compound, space group, functional, remark, conduction-band effective mass [mₑ]
In2GaAl2As5, "I-4m2, No. 119", optB86b-vdW, -, 0.04
Sc2InAlN4, C2/m, optB88-vdW, doubtful, 0.63
Ca3Nb2O8, "C2/m, No. 12", DFT-r2SCAN, -, 0.66
LiZnAsO4, "I-4, No. 82", DFT-HSE06, -, 0.46
B4CO4, "I-4, No. 82", SCAN, -, 0.54
HfSnS3Se, "Pm, No. 6", MS0, -, 0.40
AgScSe2, "I-42d, No. 122", MS2, -, 0.97
Cs3Ag2I, "P4/mmm, No. 123", DFT-r2SCAN, -, 0.36
K3RbBeP2, "R3m, No. 160", DFT-r2SCAN, -, 0.33
AgAu2TeSe3I, "Cm, No. 8", DFT-r2SCAN, doubtful, 0.36
AsAt3, "R-3, No. 148", r²SCAN+D3(BJ), doubtful, 0.31
K2GaYO4, "P2/m, No. 10", r²SCAN+rVV10, -, 0.35
Fr2AsP2, "Fmmm, No. 69", DFT-r2SCAN, doubtful, 0.48
Al5P2As2Sb, "Imm2, No. 44", MS-PBEl, -, 0.36
LuScCu2O2Te2, P4mm, DFT-r2SCAN, -, 1.44
CaZn3W4O16, "P2, No. 3", r²SCAN+D3(BJ)-ATM, -, 2.15
Ba2PbSrO4, "P4/mmm, No. 123", r²SCAN+rVV10, -, 0.38
NaGaSbH, "P3m1, No. 156", DFT-PBEsol, -, 0.22
Ba2AuO2I, R-3m, DFT-r2SCAN, -, 0.62
KBeSb, "P-6m2, No. 187", AM05, -, 0.43
InAlS3, "R3m, No. 160", r²SCAN+D4, -, 0.52
NaInSnO4, "I-4, No. 82", DFT-r2SCAN, -, 0.39
RbK2NaI4, P2/m, DFT-PBEsol, -, 0.31
SiGe9, "Cm, No. 8", HSE12s, doubtful, 0.13